[scalar-relativistic CCSD(T)] an isolated pair of neutral Al and Y atoms, lowest electronic state found, head-on collision, by centre-of-mass energy (remark: not checked against measurements): distance of closest approach (at 1000 eV) = 0.507 Å, distance of closest approach (at 3000 eV) = 0.332 Å
[r²SCAN+rVV10//rev-vdW-DF2] the reaction SiOC(CH3)(CHC(CH3)(O))* → acac* + Si* on Ru(10-15), acac: acetylacetonate (remark: not checked against measurements): reaction energy (each species adsorbed separately) = -0.25 eV